| Compound | Space group | Method | Result |
|---|---|---|---|
| trigonal NaBaMoF6 | P312, No. 149 | r²SCAN+U | volume per atom 17.4 Å³/atom |
| monoclinic Sr2HfCl8 | C2/m, No. 12 | r²SCAN+rVV10 | electron effective mass along [010] 2.3 m0; effective electron mass in the a direction 4.9 m0; effective electron mass along c* 36 m0 |
| tetragonal Y2Ga2Sn | P4/mbm, No. 127 | r2SCAN meta-GGA | per-atom electron population of the occupied Y(4d) states 2.1; centre of gravity of the occupied Y 4d states with respect to the Fermi energy -2.20 eV; per-atom electron population of the occupied Ga(4s) states 1.1; centre of gravity of the occupied Ga 4s states with respect to the Fermi energy -6.77 eV; per-atom electron population of the occupied Ga(4p) states 2.3; centre of gravity of the occupied Ga 4p states with respect to the Fermi energy -2.80 eV |
| tetragonal Sr2NiPd4As3 | P-4m2, No. 115 | r2SCAN meta-GGA | average Sr Bader charge 1.42 e; average Ni Bader charge 0.07 e; average Pd Bader charge -0.43 e; average As Bader charge -0.40 e |
| TlPu(SO4)2 | C2/m | r2SCAN meta-GGA | saturation magnetic polarisation Js 0.30 T |
| hexagonal NbPtGa | P63/mmc, No. 194 | r2SCAN meta-GGA | nearest-neighbour bond length d(Pt–Ga) 2.56 Å; shortest Nb–Nb distance 2.78 Å |
| monoclinic Zr2PtSi2 | C2/m, No. 12 | r2SCAN meta-GGA | DOS at EF with SOC 0.47 per eV per atom; cohesive energy with SOC 6.21 eV per atom |
| Ag2UV2Se6 | C2/m | r2SCAN meta-GGA | formation energy per atom -0.92 eV per atom |